Simulation summary

YZr₂N₃ (I4/mmm) ((001) biaxial strain, ε = +1%) was studied in WC, where its computed energy gap equals 0.00 eV.

PdPtTe₂ (C2/m) was studied in PBEsol+DMFT, where its computed energy gap equals 0.00 eV.